Simulation summary

Within RPBE, a Ta-for-Sc substitution in cubic Al-Sc compound Al$_3$Sc (space group Pm$\bar{3}$m) (remark: not checked against measurements) is found to have a defect formation energy relative to the lowest-energy Ta site at the Al-rich limit where a native defect becomes spontaneous of 0.00 eV, a defect formation energy relative to the lowest-energy Ta site at the Sc-rich limit where a native defect becomes spontaneous of 0.71 eV and a formation energy relative to the most stable Ta site, at the midpoint of the chemical potential range of 0.00 eV.
H interstitial near the Si(001) interface with Si$_2$N$_2$O (distance to interface 2 = 4.5 Å, in a-Si$_2$N$_2$O, CN(N) = 1 at q = +1, CN(Si) = 2 at q = -1) was studied in HSE (remark: one site in one model; one charge is only metastable; its depth differs with its charge; this method missed its lab check; includes rebonding), where its ΔQ (+1/0) equals 7.6 amu^½ Å.
Within scalar-relativistic CCSD(T), the sodium–chromium neutral-atom pair in isolation (lowest-lying state found, classical elastic scattering, repulsive part of the interaction, vs. relative kinetic energy) (remark: not checked against measurements; less sure, as one determinant describes the pair poorly) is found to have a momentum transfer cross-section σ$_{mt}$ at a collision energy of 100 eV of 2.86 Å², a momentum transfer cross-section σ$_{mt}$ at a collision energy of 300 eV of 1.51 Å², a momentum transfer cross-section σ$_{mt}$ at a collision energy of 1000 eV of 0.693 Å² and a momentum transfer cross-section σ$_{mt}$ at a collision energy of 3000 eV of 0.313 Å².
The reaction O-H* + MoO2Cl2 → O-MoO2Cl* + HCl at a full inhibitor layer of dichlorodimethylsilane (bound by SiMe2Cl2 + H* → SiC2H6Cl* + HCl; 3.6 per nm²), less one molecule per cell, on amorphous Al$_2$O$_3$ surface bearing 7.2 OH groups per nm² (supercell area 1.11 nm², p$_{gas}$ = 10 Pa) was studied in transition-state theory on ωB97M-V//r2SCAN+rVV10 (remark: not checked against measurements; one patch of a glass that a learned potential made; the slab has a lower form; with estimated vibrations), where its Arrhenius activation energy of the reaction from the adsorbed state at 400 °C equals 1.25 eV, its lg(k/s⁻¹) for the reaction starting from the adsorbed state, 400 °C equals 2.0, its lg(k$_{rev}$/s⁻¹), T = 400 °C equals 10.5 and its log10 of the reaction probability at 400 °C equals -10.3.